{"compound": "LiTcO3", "space_group": "R3c", "method": "GGA-PBEsol", "formation energy [eV atom⁻¹]": -1.71}